Task: estimate the PBE result for BaAu2In (Cmcm).
Answer: magnetic moment per atom 0.00 μB per atom

Task: estimate the PBE result for monoclinic LiBaPO4.
Answer: magnetic moment per atom 0.00 μB per atom

Q: What does r²SCAN give for Cs2NaPd3Tl4 (R3m)?
A: The magnetic moment per atom is 0.05 μB per atom.

Task: estimate the r2SCANh result for Sr2ZnGe2O7 (P-421m).
Answer: magnetic moment per atom 0.00 μB per atom

Q: What does r2SCAN+U+rVV10 give for Ni4CrCl10 (C2/m)?
A: The magnetic moment per atom is 0.27 μB per atom.

Q: What does r2SCAN+rVV10 give for EuBeSiO4 (I-4)?
A: The magnetic moment per atom is 1.00 μB per atom.

Q: What does r2SCAN+D4 give for HIClO (P-1)?
A: The magnetic moment per atom is 0.00 μB per atom.

Q: What does r2SCAN+rVV10 give for VOBr2 (C2)?
A: The magnetic moment per atom is 0.00 μB per atom.

Task: estimate the r2SCAN+U result for LiV2Cl5 (C2221).
Answer: magnetic moment per atom 0.00 μB per atom

Task: estimate the r²SCAN result for NaLa2BiO6 (P21/c).
Answer: magnetic moment per atom 0.00 μB per atom

Q: What does PBE give for CsLaIrO6 (P312)?
A: The magnetic moment per atom is 0.00 μB per atom.

Q: What does r²SCAN give for Fe4NiP (P3m1)?
A: The magnetic moment per atom is 1.82 μB per atom.

Q: What does r²SCAN give for RhGaAl (C2221)?
A: The magnetic moment per atom is 0.00 μB per atom.

Task: estimate the r²SCAN result for Sr2Pt2Sn (C2/c).
Answer: magnetic moment per atom 0.00 μB per atom

Q: What does r²SCAN give for Li3CrH6 (R-3)?
A: The magnetic moment per atom is 0.00 μB per atom.

Q: What does r2SCAN+rVV10 give for CsKPt2Te4 (Cm)?
A: The magnetic moment per atom is 0.00 μB per atom.